Computed values

W(110) in contact with C-terminated MoC(0001)
functional: r2SCAN+rVV10
ideal work of separation (W_sep): 8.56 J m-2
interfacial work of adhesion (bounded above by 2γ of the metal): 7.82 J m-2
equilibrium contact angle: 0 degrees
vertical distance across the interface: 1.42 Å

P in place of N at the interface of In0.25Ga0.75N on GaN(0001), 2.85×10¹⁴ per cm²
functional: r2SCAN
segregation energy E_seg from the GaN interior: -0.39 eV
segregation energy E_seg from the In0.25Ga0.75N interior: -0.16 eV
dopant energy in bulk In0.25Ga0.75N relative to bulk GaN: -0.24 eV
change in the band offsets of In0.25Ga0.75N relative to GaN: -0.14 eV